{"compound": "InGaZnO4 with an amorphous structure", "system": "O atom (of a hydroxyl; neighbours Ga at 1.86 Å (which has 4 O), Ga at 1.91 Å (4 O); H at 1.046 Å; 1.05 Å from the defect) at an O vacancy holding two H (charge +2; as one H on metal and a hydroxyl; the missing O was bonded to 1 In, 1 Ga and 1 Zn; nearest metals Zn at 1.9 Å, Ga at 2.0 Å, In at 2.5 Å, Ga at 2.7 Å and Ga at 3.1 Å)", "method": "HSE06 ΔSCF on r2SCAN geometries", "remark": "a learned potential made the glass; without the cell's charged background, about 0.2 eV higher per unit of positive charge", "core-level O 1s binding-energy shift (relative to its element's mean in the defect-free film) [eV]": 1.92}